DFT results

Q: What does r²SCAN+rVV10 give for Be2AlSbTe2 (Cmc21, No. 36)?
A: The energy of formation is -0.3 eV per atom.

Task: estimate the r2SCAN meta-GGA result for ScPdSn (F-43m, No. 216).
Answer: energy of formation -0.9 eV per atom

Experimentally, Ga2O3 (C2/m) has a formation enthalpy of -1091 kJ/mol.
Q: What does r²SCAN+rVV10 give for gallium sesquioxide (P-3m1, No. 164)?
A: The energy of formation is -2.0 eV per atom.

Task: estimate the r2SCAN meta-GGA result for Sr2Ca3O(O2)4 (C2/m, No. 12).
Answer: energy of formation -2.2 eV per atom

Task: estimate the r2SCAN meta-GGA result for CaPrAlO4 (I4mm, No. 107).
Answer: energy of formation -3.5 eV per atom

In the lab, SnSO4 (Pnma) shows a formation enthalpy of -887 kJ/mol.
Q: What does HSEsol give for tin(II) sulfate (Pnma, No. 62)?
A: The energy of formation is -1.5 eV per atom.

Q: What does r²SCAN+U+rVV10 give for In2Ti5O11 (P21/m)?
A: The energy of formation is -2.8 eV per atom.

Task: estimate the r²SCAN+rVV10 result for Cs2KGaF6 (R-3m, No. 166).
Answer: energy of formation -3.1 eV per atom

Q: What does HSE06 hybrid DFT give for CsCuThSe3 (Cmcm, No. 63)?
A: The energy of formation is -1.6 eV per atom.

In experiments on Fe5Si3 (P63/mcm), the formation enthalpy is -245 kJ/mol (298 K).
Task: estimate the r2SCAN meta-GGA result for Fe5Si3 (P63/mcm, No. 193).
Answer: energy of formation -0.2 eV per atom

Q: What does r2SCAN meta-GGA give for Si3O6S (P21, No. 4)?
A: The energy of formation is -2.7 eV per atom.

Task: estimate the HSE06+D3 result for Ag2InAlTe4 (I-42m).
Answer: energy of formation -0.3 eV per atom

As measured, GaAs (F-43m) has a formation enthalpy of -71 kJ/mol (298 K).
Q: What does r2SCAN meta-GGA give for gallium monoarsenide (P42/mnm, No. 136)?
A: The energy of formation is -0.4 eV per atom.

Task: estimate the r2SCAN meta-GGA result for Fe10Pt17Al3 (P2/m, No. 10).
Answer: energy of formation -0.5 eV per atom

Q: What does r2SCAN meta-GGA give for silver tantalate (R-3c, No. 167)?
A: The energy of formation is -2.2 eV per atom.

Task: estimate the r2SCAN meta-GGA result for FeTi6N4 (Cmcm, No. 63).
Answer: energy of formation -1.5 eV per atom

Q: What does r2SCAN meta-GGA give for ThCu2Zn3 (P6/mmm, No. 191)?
A: The energy of formation is -0.3 eV per atom.

Task: estimate the r2SCAN meta-GGA result for MnPt4Ga2 (Ibam, No. 72).
Answer: energy of formation -0.6 eV per atom

Q: What does r2SCAN meta-GGA give for Ni3Pt6InSn2Sb6 (Cmcm, No. 63)?
A: The energy of formation is -0.3 eV per atom.

Task: estimate the r²SCAN+rVV10 result for NaRhSeS (R3m, No. 160).
Answer: energy of formation -0.9 eV per atom

Task: estimate the r2SCAN meta-GGA result for CdSc22TcSe24S24 (P1, No. 1).
Answer: energy of formation -1.6 eV per atom

Q: What does r2SCAN meta-GGA give for Ti3Pt2Au2C2 (R-3m, No. 166)?
A: The energy of formation is -0.7 eV per atom.

In experiments on CuMoO4 (P-1), the formation enthalpy is -226.6 kcal/mol.
Task: estimate the r²SCAN+U result for cupric molybdate-III.
Answer: energy of formation -1.6 eV per atom

Q: What does r²SCAN+rVV10 give for RbSi11P3 (P2/m, No. 10)?
A: The energy of formation is -0.1 eV per atom.

Task: estimate the r²SCAN+U result for Cu2Ti3O7 (P-1).
Answer: energy of formation -2.6 eV per atom

Q: What does r2SCAN meta-GGA give for Sr4ThC9 (Im-3m, No. 229)?
A: The energy of formation is -0.2 eV per atom.

Q: What does HSE06 hybrid DFT give for YGa8Al7As16 (I-42m, No. 121)?
A: The energy of formation is -0.5 eV per atom.

Q: What does r2SCAN meta-GGA give for eta-Ti3N2 (R-3m)?
A: The energy of formation is -1.7 eV per atom.

Q: What does r2SCAN meta-GGA give for W2Ru5SiB2 (P4/mbm, No. 127)?
A: The energy of formation is -0.4 eV per atom.

Q: What does r2SCAN meta-GGA give for Ag2Ge5O8 (P21/c)?
A: The energy of formation is -1.4 eV per atom.

Task: estimate the r²SCAN+rVV10 result for Mg4Pd5Sb4 (P-4m2, No. 115).
Answer: energy of formation -0.6 eV per atom

Task: estimate the r2SCAN meta-GGA result for monoclinic GaAlO3 (C2/m, No. 12).
Answer: energy of formation -2.7 eV per atom